Simulation summary

With HSE06, we obtain for a Cu_Mg center in cubic MgO [Fm-3m] (charge 0, spin 1/2, about D4h symmetry, nucleus: Mg with 6 O at 2.09 to 2.17 Å, 4.2 Å from the atom with the most spin, mean of 2 alike) an e²qQ/h for ²⁵Mg of 3.69 MHz, an asymmetry parameter η of 0.00, a spin density integrated over the atom's Voronoi cell of 0.004 electrons, a site-projected net spin of s character (PAW sphere) of 0.001 electrons and a N_p↑ − N_p↓ in the atom's PAW sphere of 0.001 electrons. With PBEsol on HSE06 geometries, we obtain for Ge_Al-Mg_Al in α-Al2O3 (charge +1, spin 1/2, about C1 symmetry, nucleus: Mg with 6 O at 1.93 to 2.11 Å, part of the defect, 2.01 Å from the atom with the most spin) (remark: HSE06, which gave the structure, may spread the hole too far; the sign means little, as η is near 1) an e²qQ/h for ²⁵Mg of -5.22 MHz. Calculations on Mg_C-O_C in diamond (C) (charge -1, spin 1/2, about Cs symmetry, nucleus: Mg with 1 O at 1.75 Å and 10 C at 1.84 to 2.56 Å, part of the defect, 2.55 Å from the atom with the most spin) with PBEsol on HSE06 geometries yield an e²qQ/h for ²⁵Mg of 14.5 MHz and a spin density integrated over the atom's Voronoi cell of 0.011 electrons. Calculations on Mg on Ga's site next to O on P's site in zinc-blende GaP [F-43m] (charge -1, spin 1/2, about Cs symmetry, nucleus: Mg with 1 O at 2.00 Å and 3 P at 2.53 to 2.54 Å, part of the defect, 3.41 Å from the atom with the most spin) with DD-PBE0 on HSE06 geometries yield an e²qQ/h for ²⁵Mg of -9.54 MHz and a spin density integrated over the atom's Voronoi cell of 0.040 electrons.